compound  symmetry  case  method  remark  result
BiY3Te2  Immm  temperature: 1200  PET-MAD, by heating in classical dynamics  -  temperature of the first symmetry change of the time-averaged structure in molecular dynamics with a universal interatomic potential 112 K
TlB15As8P8  C2  -  r2SCANh  -  magnetization M 0.00 μB/atom
Pd2Rh  P-3m1  -  r2SCAN  -  shear modulus μ 78 GPa; elastic modulus 205 GPa
ordered Mg0.75Hg0.25S  I-42m  -  r2SCAN+rVV10  -  formation energy per atom -1.28 eV per atom
Ti8Si  C2/m  -  PBEsol  -  average volume per atom 15.7 Å³ per atom
layered perovskite MoSr2O4  -  -  r2SCAN+rVV10  -  maximum local moment m_max 0.84 μB; saturation magnetization 0.00 T; spin polarization ratio at the Fermi energy (absolute value) 0.00 %; ferromagnetic stabilization energy relative to the lowest competing magnetic order -73 meV per magnetic atom
Hf5Ge3  I4/mcm  -  r2SCAN  -  formation energy per atom -0.68 eV per atom
Ga3AgY3  C2/m  -  r2SCAN  -  shear modulus μ 46 GPa; elastic modulus 116 GPa
(11-21)-oriented Bi2Mg2Yb surface  P-3m1  -  RPBE  relaxed again to a volume 8% larger than its try's  DFT (RPBE) adsorption energy for H* -0.49 eV
(001)-oriented InLa4Te3 surface  I4/mmm  -  r2SCAN  -  non-dissociative H2O adsorption energy with the r2SCAN functional -0.76 eV
Al3BC3  P63/mmc  -  HSE06  -  computed minimum direct band gap 3.23 eV
ZnCd2Hg2Te5  I-4m2  -  HSE06  -  computed band gap Eg 0.87 eV